Compound	Space group	Case	Functional	Remark	Result
argutite (GeO2)	-	Cr substitutional on Ge, M_tot = 2 μ_B at q = 0, M_tot = 3 μ_B at q = -1	DD-r2SCAN	such values missed their lab check	photoluminescence linewidth at 0 K for recombination of a conduction-band electron with the defect in charge state 0 0.66 eV; emission linewidth at 0 K for hole capture by the -1 charge state 0.63 eV
4H-SiC	-	defect pair of Si on the C site and interstitial O, hexagonal C site, spin moment 0 μB in charge state +2 and 1 μB in charge state +1, metastable in charge state +1	DD-r2SCAN	one charge is never the lowest (negative U); such values missed their lab check	emission linewidth at 0 K for hole capture by the +1 charge state 0.36 eV
monoclinic ZrO2	P21/c	interstitial Zr, net spin 0 μB at charge +2 and 1 μB at charge +1	HSE06	a lower electronic state was found; the host also self-traps holes; such values missed their lab check	emission linewidth at 0 K for hole capture by the +1 charge state 0.47 eV
baddeleyite-type HfO2	-	defect pair of a N substitutional on O and a Ta substitutional on Hf, at the O site with 4 Hf neighbors (average distance 2.20 Å), spin moment 1 μB in the -1 charge state and 2 μB in the -2 charge state	HSE06	the pair isn't bound at some charges; the host also self-traps holes; such values missed their lab check	emission linewidth at 0 K for hole capture by the -2 charge state 0.51 eV
diamond-cubic Ge	Fd-3m	B on Ge's site next to a vacancy of Ge, net spin 1 μB at charge 0 and 0 μB at charge -1	HSE06	the spin is unsure; the pair isn't bound at some charges; such values missed their lab check	photoluminescence linewidth at 0 K for recombination of a conduction-band electron with the defect in charge state 0 0.08 eV
c-BN	-	B on the N site, M_tot = 1 μ_B at q = -1, M_tot = 0 μ_B at q = -2	r2SCAN	such values missed their lab check	photoluminescence linewidth at 0 K for recombination of a conduction-band electron with the defect in charge state -1 0.73 eV
cubic Y2O3	Ia-3	Si on Y's site, on the Y site with 6 O neighbours at a mean 2.28 Å, net spin 1 μB at charge 0 and 0 μB at charge -1, in a metastable form at charge 0	HSE06	it has rearranged away from the named sites; one charge is never the lowest (negative U); the host also self-traps holes; such values missed their lab check	emission linewidth at 0 K for hole capture by the -1 charge state 0.61 eV
tetragonal SrTiO3	-	Au substitutional on Ti, M_tot = 1 μ_B at q = 0, M_tot = 0 μ_B at q = -1	HISS	one charge is never the lowest (negative U); depends on the cell's size; may include a distortion of the host itself; such values missed their lab check	emission linewidth at 0 K for hole capture by the -1 charge state 0.51 eV
diamond cubic Si	Fd-3m, no. 227	defect pair of a substitutional Zn impurity and interstitial C, net magnetization 1 μB (q = -1), 0 μB (q = -2), metastable geometry for q = -1	DD-r2SCAN	the same atoms are lower as another defect; such values missed their lab check	emission linewidth at 0 K for hole capture by the -2 charge state 0.13 eV
2H-AlN	-	Al on the N site, M_tot = 2 μ_B at q = +2, M_tot = 3 μ_B at q = +1	DD-r2SCAN	such values missed their lab check	photoluminescence linewidth at 0 K for recombination of a conduction-band electron with the defect in charge state +2 0.49 eV; emission linewidth at 0 K for hole capture by the +1 charge state 0.41 eV
HfZrO4	Pc, no. 7	defect pair of a Sc substitutional on Hf and an O vacancy, on the O sublattice with 2 Hf and 2 Zr neighbours, average bond length 2.19 Å, total magnetization 1 μB for q = 0 and 0 μB for q = -1, in a metastable structure at q = 0	DD-r2SCAN	such values missed their lab check	photoluminescence linewidth at 0 K for recombination of a conduction-band electron with the defect in charge state 0 0.48 eV
beta-Ga2O3	C2/m	Na on Ga's site, on the Ga site with 6 O neighbours at a mean 2.00 Å, net spin 1 μB at charge -1 and 0 μB at charge -2	HSE06	such values missed their lab check	photoluminescence linewidth at 0 K for recombination of a conduction-band electron with the defect in charge state -1 0.57 eV